Within MACE-MPA-0 (machine-learned potential), Sc4NiAu2Ga in R-3m is found to have a VRH shear modulus G of 34.76 GPa, a VRH Young's modulus of 91.81 GPa, a C11 of 137.4 GPa, a C12 of 66.77 GPa, a C13 of 53.72 GPa and a C33 of 145.2 GPa.
Within PET-OMAD-S (machine-learned potential), MgZnPt3Si in R3m, no. 160 is found to have a VRH shear modulus G of 55.27 GPa, a VRH Young's modulus of 149.4 GPa, a C11 of 280.1 GPa, a C12 of 118.8 GPa, a C13 of 99.28 GPa and a C33 of 313.2 GPa.
Fe4PtNi5 in C2/m was studied in SevenNet-0 (machine-learned potential), where its VRH shear modulus G equals 52.96 GPa, its VRH Young's modulus equals 142.3 GPa, its polycrystalline Poisson's ratio ν (Hill average) equals 0.344, its longitudinal wave velocity of the polycrystalline aggregate equals 4.685 km s⁻¹, its aggregate shear-wave velocity V_S equals 2.285 km s⁻¹ and its elastic Debye temperature θ_D equals 337.1 K.
YbLa2O4I in P4/mmm, no. 123 was studied in PBEsol, where its VRH shear modulus G equals 28.10 GPa, its VRH Young's modulus equals 72.20 GPa, its C11 equals 139.8 GPa, its C12 equals 47.49 GPa, its C13 equals 27.45 GPa and its C33 equals 63.72 GPa.
Ca2AlGaN2 in P4mm was studied in SevenNet-0 (machine-learned potential), where its VRH shear modulus G equals 32.82 GPa, its VRH Young's modulus equals 85.03 GPa, its C11 equals 109.1 GPa, its C12 equals 50.99 GPa, its C13 equals 44.80 GPa and its C33 equals 124.8 GPa.
Within optB88-vdW, Rb2CdZnF6 in Fm-3m, no. 225 (remark: doubtful: the differences between the cells may be largely numerical noise or rounding) is found to have a VRH shear modulus G of 36.54 GPa, a VRH Young's modulus of 94.42 GPa, a C11 of 134.6 GPa, a C12 of 46.22 GPa and a C44 of 32.18 GPa.
Within PET-OMAD-S (machine-learned potential), B2Al3InN6 in P1, no. 1 is found to have a VRH shear modulus G of 126.1 GPa, a VRH Young's modulus of 316.1 GPa, a polycrystalline Poisson's ratio ν (Hill average) of 0.253, a longitudinal wave velocity of the polycrystalline aggregate of 9.284 km s⁻¹, an aggregate shear-wave velocity V_S of 5.337 km s⁻¹ and an elastic Debye temperature θ_D of 835.6 K.
Li2BaSnO4 in I-42m, no. 121 was studied in MACE-MPA-0 (machine-learned potential), where its VRH shear modulus G equals 29.48 GPa, its VRH Young's modulus equals 77.10 GPa, its C11 equals 121.8 GPa, its C12 equals 50.28 GPa, its C13 equals 44.52 GPa and its C33 equals 88.30 GPa.
Within PET-OMat-S (machine-learned potential), Ag3TeSe3Br in R3m is found to have a VRH shear modulus G of 10.64 GPa, a VRH Young's modulus of 28.51 GPa, a C11 of 49.73 GPa, a C12 of 25.10 GPa, a C13 of 17.95 GPa and a C33 of 46.78 GPa.
Ag2MgS2 in P21/c, no. 14 was studied in PBEsol, where its VRH shear modulus G equals 12.47 GPa, its VRH Young's modulus equals 35.25 GPa, its polycrystalline Poisson's ratio ν (Hill average) equals 0.414, its longitudinal wave velocity of the polycrystalline aggregate equals 4.010 km s⁻¹, its aggregate shear-wave velocity V_S equals 1.537 km s⁻¹ and its elastic Debye temperature θ_D equals 194.0 K.
ordered Ta0.375Nb0.625 in R32, no. 155 was studied in MACE-MPA-0 (machine-learned potential), where its VRH shear modulus G equals 42.68 GPa, its VRH Young's modulus equals 118.8 GPa, its C11 equals 236.0 GPa, its C12 equals 152.1 GPa, its C13 equals 159.7 GPa and its C33 equals 237.2 GPa.
Within r2SCAN, IrRh6Zn in P4/mmm, no. 123 is found to have a VRH shear modulus G of 138.5 GPa, a VRH Young's modulus of 353.6 GPa, a C11 of 414.2 GPa, a C12 of 194.3 GPa, a C13 of 193.0 GPa and a C33 of 386.6 GPa.
Mg3CuN in Pm-3m, no. 221 was studied in PET-OMat-S (machine-learned potential), where its VRH shear modulus G equals 50.66 GPa, its VRH Young's modulus equals 123.5 GPa, its C11 equals 138.9 GPa, its C12 equals 40.48 GPa, its C44 equals 51.65 GPa and its polycrystalline Poisson's ratio ν (Hill average) equals 0.219.
La2Pt8P in Amm2, no. 38 was studied in PET-OMAD-S (machine-learned potential), where its VRH shear modulus G equals 54.27 GPa, its VRH Young's modulus equals 146.9 GPa, its polycrystalline Poisson's ratio ν (Hill average) equals 0.354, its longitudinal wave velocity of the polycrystalline aggregate equals 3.948 km s⁻¹, its aggregate shear-wave velocity V_S equals 1.877 km s⁻¹ and its elastic Debye temperature θ_D equals 238.4 K.
Within MACE-MPA-0 (machine-learned potential), CoTiF6 in Fm-3m, no. 225 is found to have a VRH shear modulus G of 28.48 GPa, a VRH Young's modulus of 76.60 GPa, a C11 of 174.7 GPa, a C12 of 35.97 GPa, a C44 of 14.13 GPa and a polycrystalline Poisson's ratio ν (Hill average) of 0.345.
Within r2SCAN, Ca2CdO3 in Immm, no. 71 (same cell size and shape as Ca2MgO3) is found to have a VRH shear modulus G of 84.51 GPa, a VRH Young's modulus of 219.5 GPa, a polycrystalline Poisson's ratio ν (Hill average) of 0.299, a longitudinal wave velocity of the polycrystalline aggregate of 7.390 km s⁻¹ and an aggregate shear-wave velocity V_S of 3.959 km s⁻¹.
Sr4AuCd3 in Pmm2, no. 25 was studied in SevenNet-0 (machine-learned potential), where its VRH shear modulus G equals 8.54 GPa, its VRH Young's modulus equals 22.98 GPa, its polycrystalline Poisson's ratio ν (Hill average) equals 0.346, its longitudinal wave velocity of the polycrystalline aggregate equals 2.609 km s⁻¹, its aggregate shear-wave velocity V_S equals 1.265 km s⁻¹ and its elastic Debye temperature θ_D equals 130.1 K.
Within PET-OMAD-S (machine-learned potential), Sn8Ge3Pb5 in Pm, no. 6 is found to have a VRH shear modulus G of 15.08 GPa, a VRH Young's modulus of 39.94 GPa, a polycrystalline Poisson's ratio ν (Hill average) of 0.324, a longitudinal wave velocity of the polycrystalline aggregate of 2.951 km s⁻¹, an aggregate shear-wave velocity V_S of 1.505 km s⁻¹ and an elastic Debye temperature θ_D of 154.4 K.
Within MEAM (force field), Fe5CoNi in R3m is found to have a VRH shear modulus G of 55.05 GPa, a VRH Young's modulus of 150.1 GPa, a C11 of 282.9 GPa, a C12 of 141.7 GPa, a C13 of 124.1 GPa and a C33 of 302.2 GPa.
Within MACE-MPA-0 (machine-learned potential), γ-PbGe4O9 is found to have a VRH shear modulus G of 45.17 GPa, a VRH Young's modulus of 118.7 GPa, a polycrystalline Poisson's ratio ν (Hill average) of 0.314, a longitudinal wave velocity of the polycrystalline aggregate of 5.380 km s⁻¹, an aggregate shear-wave velocity V_S of 2.804 km s⁻¹ and an elastic Debye temperature θ_D of 394.8 K.
SrAgAl in P-62m, no. 189 was studied in PET-MAD-S 1.6 (machine-learned potential), where its VRH shear modulus G equals 23.69 GPa, its VRH Young's modulus equals 60.48 GPa, its C11 equals 64.16 GPa, its C12 equals 30.93 GPa, its C13 equals 33.24 GPa and its C33 equals 87.79 GPa.
Within MACE-MPA-0 (machine-learned potential), NiV2MoO6 in R3, no. 146 (remark: not the ground state; doubtful: it relaxed to a cell whose proportions differ from the given one's by over 8%) is found to have a VRH shear modulus G of 52.22 GPa, a VRH Young's modulus of 141.8 GPa, a C11 of 235.7 GPa, a C12 of 149.2 GPa, a C13 of 127.0 GPa and a C33 of 222.7 GPa.
Within r2SCAN, BaPbGe2O6 in Fm-3m, no. 225 is found to have a VRH shear modulus G of 119.5 GPa, a VRH Young's modulus of 293.4 GPa, a C11 of 284.0 GPa, a C12 of 126.8 GPa, a C44 of 158.3 GPa and a polycrystalline Poisson's ratio ν (Hill average) of 0.227.
Within Stillinger-Weber (force field), Cd6HgS3Te4 in R3m, no. 160 is found to have a VRH shear modulus G of 23.63 GPa, a VRH Young's modulus of 60.85 GPa, a C11 of 78.42 GPa, a C12 of 30.96 GPa, a C13 of 30.49 GPa and a C33 of 89.91 GPa.